Simulation summary

crystal & case & method & remark & result \\
\hline
amorphous MoO3 surface bearing 4.1 OH groups per square nanometer, a model of the native oxide on Mo metal & reaction OH* + Hacac → acac* + H2O (Hacac = acetylacetone (enol)), 1.46 nm² supercell, gas pressure 10 Pa & transition-state theory on rev-vdW-DF2//r2SCAN+rVV10 & this method missed its lab check on sticking probabilities; a structure isn't fully relaxed; an upper limit; one patch of a glass that a learned potential made & log10 of the net rate per site in s⁻¹, ignoring competing reactions (150 °C) 3.0; log10 of the net rate per site in s⁻¹, ignoring competing reactions (250 °C) 2.3; log10 of the net rate per site in s⁻¹, ignoring competing reactions (350 °C) 1.8; log10 of the net rate per site in s⁻¹, ignoring competing reactions (450 °C) 1.4 \\
the aqueous cleavage of the Si-O bond of Si(OH)3-OSiH3 (a cluster model of SiO2) by OH⁻ & 4 further explicit waters, etchant at 1 mol/L, associative path & LC-ωPBE-D3(BJ)/SMD//B3LYP-D4 & this method missed its lab check & Gibbs energy barrier at 25 °C (largest rise from the reactants or any minimum reached first) 67.3 kJ/mol; log10 of the Eyring rate per bond in s⁻¹ (25 °C, 1 mol/L of etchant) 1.0 \\
clean Al-terminated Ru2Al3(001) surface (Os2Al3-type structure) & cleaved so that the top layer lies 1.26 Å above the next layer, (Ru), 1×1 cell & DFT-r2SCAN & - & relaxation of the top interlayer spacing (negative if it contracts) -7.5 % \\
Ge-I & gold interstitial defect, in the q = +1 charge state & HSE06 (partly with r2SCAN force constants) + T-matrix & not checked against measurements; rough, as an atom is too loosely held to be harmonic & resonant phonon-scattering frequency 0.84 THz \\
amorphous SiO2 with a surface Si-CH3 density of 4.1 nm⁻² & C atom (in C2H4O; bonded to H, O and C, and to C of the surface) of reacted MeCHO (turned into C3H7O (with CH3 from the slab, on Si)), coverage 0.69 × 10¹⁴ cm⁻² & r2SCAN+rVV10 & one small patch, and a learned potential made the glass; other products may be lower & bond length C-H 1.09 Å; bond length C-O 1.45 Å; bond length C-C 1.51 Å; bond length C-C (to the surface) 1.52 Å; height above the adsorbate-free surface's top heavy atom -1.0 Å \\
Ca-Ti co-doped wurtzite AlN with 16.7% Ca and 16.7% Ti on the cation sites & (0001) film, biaxial strain ε = +2%, one quasi-random cation arrangement in an Al32Ca8Ti8N48 cell & DFT (LDA) & not checked against measurements & lattice constant a 3.294 Å; lattice constant c 4.928 Å \\
surface-hydroxylated m-HfO2(-111) (2.3 OH_t and 2.3 OH_br per nm²) & C atom (in C6H16HfN2; bonded to 3 H and N; C-N 1.47 Å) of the adsorbed product of the step O-H* + O-Hf(NEtMe)3* → (O)2Hf(NEtMe)2* + HNEtMe (earlier: Hf(NEtMe)4 binds at O-H and loses NEtMe as HNEtMe), coverage 0.76 × 10¹⁴ cm⁻² & r2SCAN+rVV10 & the product may have lower forms & shortest bond length C-H 1.09 Å; longest bond length C-H 1.10 Å; height above the adsorbate-free surface's top heavy atom 1.3 Å \\
reaction Al(CH3)2(Cp)* → Al(CH3)(Cp)* + CH3* on Al/Rh-terminated RhAl(110) & - & rev-vdW-DF2 & this method missed its lab check & activation barrier from the adsorbed reactant 0.15 eV; energy of the transition state relative to the gas-phase reactant -2.27 eV \\
Si(100)-(2×1):H surface (initially one H per dimer atom) with HCl added at a coverage of 3.4 nm⁻² & recoil ejection of SiCl3 from the surface, surface-normal impulse toward the vacuum on all of SiCl3, linked to the slab by 1 Si–Si bond, its Si located 1.19 Å below the uppermost atom, 1.18 nm² cell at 0 K & DFT-r2SCAN & - & length of its Si-Si bond to the surface (before the kick) 2.35 Å; mean Si-Cl bond length within the group (before the kick) 2.05 Å; total Bader charge of the group (before the kick) -0.33 e \\
amorphous In-Ga-Zn oxide (In:Ga:Zn = 1:1:4) & O atom (bonded to 1 In and 3 Zn at 1.92 to 2.15 Å), defect-free, quenched sample 2 & r2SCAN with semicore states & such values missed their lab check; a learned potential made the glass & quadrupole coupling C_Q of ¹⁷O -3.32 MHz \\
amorphous Ga-Zn mixed oxide with a molar Ga-to-Zn ratio of 2:1 & Zn atom (bonded to 4 O; 3.11 Å from the defect) at an O vacancy (charge 0; the missing O was bonded to 3 Ga; nearest metals Ga at 1.6 Å, Ga at 1.7 Å, Ga at 2.4 Å, Ga at 2.8 Å and Zn at 3.1 Å) & LAK on r2SCAN geometries & such values missed their lab check; a learned potential made the glass; includes a lasting rearrangement of the glass & quadrupole coupling C_Q of ⁶⁷Zn -19.9 MHz \\
wurtzite AlN with 33.3% Gd on the cation sublattice & (0001) film, biaxial strain ε = -2%, one Al32Gd16N48 quasirandom cell, no domain walls & r2SCAN+rVV10 & not checked against measurements & piezoelectric constant e33 1.31 C/m²; piezoelectric constant e31 -0.86 C/m²; piezoelectric constant e15 -0.68 C/m²; piezoelectric constant e31,f of a clamped film -1.48 C/m² \\
tetragonal-phase (P4mm) BaTiO3(001) with SrO-terminated SrRuO3(001) top and bottom contacts shorted together & 17 cation planes thick, ending in TiO2, cubic perovskite SrRuO3 strained to fit the film, abrupt single-domain model, with Zr in place of all the outermost cations at its top interface & RPBE on r2SCAN+rVV10 geometries & not checked against measurements; a band edge is near the Fermi level in r2SCAN+rVV10, so carriers may spill into the film; such voltages were far off in lab checks, mostly with the wrong sign & built-in voltage (top electron barrier minus bottom, at zero displacement field) 0.03 V \\
amorphous Ta2O5 with 4.7 OH per nm² & bis(ethylcyclopentadienyl)ruthenium adsorbed, 1.27 nm² cell & r2SCAN+rVV10 & one patch of a glass that a learned potential made; the slab has a lower form & shortest distance from the molecule's Ru to the surface's H 2.55 Å; net Bader charge of the adsorbed molecule 0.08 e \\
amorphous In-Ga-Zn-O (In:Ga:Zn = 2:2:1) & In atom (bonded to 5 O; 2.90 Å from the defect) at interstitial H (charge -1; as a hydroxyl; nearest metals In at 2.5 Å, In at 2.7 Å, Ga at 2.8 Å, In at 2.8 Å and In at 2.9 Å) & LAK on r2SCAN geometries & such values missed their lab check, which had only other elements; a learned potential made the glass; metals trap two of the electrons, and in HSE06 such forms are almost never as stable as charge +1 & quadrupole coupling C_Q of ¹¹⁵In -341 MHz \\
amorphous InZnO_x with In/Zn = 1/1 (atomic ratio) & - & DFT-r2SCAN & a learned potential made the glass & mean Bader charge of In 1.92 e; mean Bader charge of Zn 1.29 e; mean Bader charge of O -1.28 e \\
CSL Σ=3 asymmetric tilt boundary in fcc Al, with (7 7 -11) of one grain facing (-5 -5 13) of the other and a common [1-10] tilt axis & - & DFT-r2SCAN & - & shortest Al-Al distance 2.65 Å \\
gas-phase dissociative ionization e⁻ + ZnMeBr → ZnMe + Br⁺ + 2 e⁻ & - & r2SCAN-D4//ωB97X-D3(BJ) & not checked against measurements & thermochemical threshold energy at 0 K 15.94 eV \\
amorphous In-Zn mixed oxide with a molar In-to-Zn ratio of 1:2 & Zn atom (bonded to 4 O; 2.96 Å from the defect) at an O vacancy holding two H (charge +2; as one H on metal and a hydroxyl; the missing O was bonded to 2 In and 2 Zn; nearest metals Zn at 1.9 Å, In at 2.0 Å, In at 2.3 Å, Zn at 3.0 Å and Zn at 3.5 Å) & LAK on r2SCAN geometries & such values missed their lab check; a learned potential made the glass; the sign means little, as η is near 1 & quadrupole coupling C_Q of ⁶⁷Zn -26.4 MHz \\
a Si dangling bond (backed by two Si and one O) with added OH near the interface of HfO2 on Si(001) & 0.6 Å into the Si from interface 2, the lower (001) face of Si against HfO2 & HISS & one site in one model; the site was built around H, so may be tight; a lower structure may be missing; not checked against measurements & passivation reaction energy (negative if exothermic) exchanging atoms with O2 molecules and H2 molecules (Fermi level at mid-gap of Si) -5.11 eV; passivation reaction energy (negative if exothermic) from H2O, releasing 1/2 H2 (Fermi level at mid-gap of Si) -2.35 eV \\
TS1 for Y–O bond cleavage in YCl2(H2O)-OY(OH)2(H2O) (Y2O3 cluster model) by aqueous HF2⁻ & 3 further explicit waters, etchant at 1 mol/L, a path on which the metal first binds the new group; at this point: Y-F forms & ωB97M-V/SMD//B3LYP-D4 & - & Y-O Wiberg bond order (bond to the leaving group) 0.45; intrinsic atomic orbital charge on the central Y 1.24 e; intrinsic atomic orbital charge on the leaving O -0.84 e; Y-F Wiberg bond order (forming bond) 0.12 \\
gaseous MoO2(OiPr) & name: isopropoxodioxomolybdenum & ωB97X-D3(BJ) & - & shortest Mo-O distance (center to ligand) 1.681 Å; longest Mo-O distance (center to ligand) 1.852 Å; smallest O-Mo-O angle 113 degrees; largest O-Mo-O angle 119 degrees \\
InGaZnO4 in the amorphous state & O atom (bonded to 1 In, 1 Ga and 1 Zn; 3.08 Å from the defect) at an O vacancy holding two H (charge 0; as two H on metals; the missing O was bonded to 2 In, 1 Ga and 1 Zn; nearest metals Ga at 2.1 Å, In at 2.2 Å, Zn at 2.3 Å, In at 2.5 Å and Zn at 3.2 Å) & DFT-r2SCAN & such values missed their lab check; a learned potential made the glass & quadrupole coupling C_Q of ¹⁷O 5.96 MHz; field-gradient asymmetry η 0.66 \\
amorphous In-Ga-Zn oxide (In:Ga:Zn = 1:1:2) & In atom (bonded to 6 O at 2.12 to 2.28 Å), defect-free, quenched sample 2 & r2SCAN with semicore states & such values missed their lab check, which had only other elements; a learned potential made the glass; the sign means little, as η is near 1 & quadrupole coupling C_Q of ¹¹⁵In 150 MHz \\